DFT results

compound & space group & system & theory & remark & result \\
\hline
atomic O adsorbate on non-crystalline HfO$_2$ with 6.7 OH per nm² & - & coverage 0.84 per nm² & rev-vdW-DF2//r2SCAN+rVV10 & not checked against measurements; one small patch, and a learned potential made the glass; a bond of the surface opens & adsorption energy (negative if bound) -2.89 eV; adsorption energy (against half a free O2 molecule) 0.19 eV \\
Al$_3$Hf & I4/mmm & interstitial O atom, D022 structure & DFT (r2SCAN) & not checked against measurements & formation energy relative to that of O's most stable site (extreme Al-rich limit, where a native defect costs no energy) 0.71 eV; formation energy relative to that of O's most stable site (extreme Hf-rich limit, where a native defect costs no energy) 0.00 eV; formation energy relative to that of O's most stable site (chemical potentials midway between their two extremes) 0.00 eV \\
2H-WS2 (P63/mmc) with Cl on 6.25% of the S sites (2.3×10²¹ cm⁻³) & - & bulk layered crystal, periodic array of neutral dopants, at the undoped r2SCAN+rVV10 lattice, no spin-orbit coupling & HSE06 on r2SCAN+rVV10 geometries & this method missed its lab check & optical effective mass along c (undoped host with as many electrons in rigid bands) 0.772 m_e; optical effective mass perpendicular to c (undoped host with as many electrons in rigid bands) 0.534 m_e \\
β-trisilicon tetranitride & - & interstitial O atom adjacent to an interstitial O atom, charge -1, spin 1/2, about C1 symmetry & PBEsol on HSE06 geometries & - & net spin on all the N atoms 0.85 electrons; net spin on all the O atoms 0.10 electrons; net spin on all the Si atoms 0.06 electrons \\
the gas-phase reaction MoCl2(OH)3 → MoCl2(OH)2 + OH & - & - & a collision-limit estimate on CCSD(T)//PBE0-D3(BJ) & not checked against measurements & log10 of an upper bound on the high-pressure rate constant in s⁻¹ (200 °C) -13.9; log10 of an upper bound on the high-pressure rate constant in s⁻¹ (300 °C) -8.3; log10 of an upper bound on the high-pressure rate constant in s⁻¹ (400 °C) -4.3 \\
SiOC(CH$_3$)(CHC(CH$_3$)(O))(a) fragmentation to acac(a) + Si(a) on (321)-oriented molybdenum & - & acac: acetylacetonate & rev-vdW-DF2 & - & O-Si distance in the transition state (breaking bond) 2.11 Å; magnitude of the transition state's imaginary frequency (rigid slab) 92 cm-1; net Bader charge on the adsorbate in the transition state -1.45 e; zero-point correction to the forward barrier -0.01 eV \\
amorphous SiO2 with 4.1 OH per nm² & - & reaction O-H* + Ru(acac)2(CO)2 → O-Ru(acac)(CO)2* + Hacac (Ru(acac)2(CO)2 = bis(acetylacetonato)dicarbonylruthenium) at a full inhibitor layer of (dimethylamino)trimethylsilane (bound by SiMe3(NMe2) + H* → SiC3H9* + C2H7N; 2.8 per nm²), less one molecule per cell,, 1.45 nm² cell, gas at 10 Pa & transition-state theory on ωB97M-V//r2SCAN+rVV10 & not checked against measurements; one patch of a glass that a learned potential made; the slab has a lower form; with estimated vibrations & Arrhenius activation energy of desorption of the gaseous product (250 °C) 0.93 eV; log10 of the rate constant of desorption of the gaseous product in s⁻¹ (250 °C) 9.9 \\
InGaZnO4 & P2/m & vacancy of O, with its cations ordered, in its lowest form at each charge & hybrid DFT (HSE06) & not checked against measurements & lowest principal value of the elastic dipole (positive if it expands the crystal) (charge 0) -7.8 eV; middle principal value of the elastic dipole (positive if it expands the crystal) (charge 0) -7.7 eV; highest principal value of the elastic dipole (positive if it expands the crystal) (charge 0) -1.8 eV \\
a-InGaO (In:Ga = 1:2) & - & In atom (neighbours O at 2.03, 2.06, 2.08 and 2.14 Å; nearest metal Ga at 3.00 Å; 2.37 Å from the defect) at an O vacancy (charge +1; the missing O was bonded to 1 In and 2 Ga; nearest metals Ga at 1.5 Å, Ga at 1.9 Å, In at 2.4 Å, Ga at 3.5 Å and Ga at 3.5 Å) & DFT (r2SCAN) & a learned potential made the glass; this form is never the stable one in HSE06 & net s spin on the atom (in its PAW sphere) 0.004 electrons; net p spin on the atom (in its PAW sphere) 0.006 electrons; net d spin on the atom (in its PAW sphere) 0.004 electrons \\
Σ9 (111)/(-1-15)[1-10] asymmetric tilt grain boundary in fluorite CoSi2 & - & - & DFT (r2SCAN) & - & shortest Co-Co distance 2.35 Å; shortest Co-Si distance 2.19 Å; shortest Si-Si distance 2.41 Å \\
polar orthorhombic (Pca21) HfO2 with La on 6.25% of the cation sites and Mo on 3.12% of the cation sites & - & stress-free, one quasi-random Hf29La2MoO64 cell & DFT (LDA) & - & mean static permittivity (at fixed strain) 23.6; static permittivity along the long axis a (at fixed strain) 20.8; static permittivity along b (at fixed strain) 26.4; static permittivity along the polar axis c (at fixed strain) 23.7 \\
amorphous In-Ga-Zn-O (In:Ga:Zn = 1:3:2) & - & Ga atom (bonded to 4 O at 1.79 to 1.90 Å), defect-free, quenched sample 5 & DFT (r2SCAN) & such values missed their lab check; a learned potential made the glass & quadrupole coupling C_Q of ⁷¹Ga -22.6 MHz; field-gradient asymmetry η 0.46 \\